DFT results

non-crystalline HfSiO4, reaction Hf-O + H2S → Hf-SH + H-O of one molecule with one Hf-O bond, at a 2.07 Å Hf–O bond taken as representative, attacked Hf coordinated to 6 O, leaving O to 1 Si and 2 Hf at angles of 100° and 141° to the bond, FS; r²SCAN+rVV10 (remark: a learned potential made the glass; other bonds change too; the attacked bond doesn't fully break); distance from the attacked Hf to the leaving O: 2.21 Å; distance from the attacked Hf to the molecule's S: 2.52 Å; distance from the molecule's S to the transferred H: 2.87 Å; distance from the leaving O to the transferred H: 0.98 Å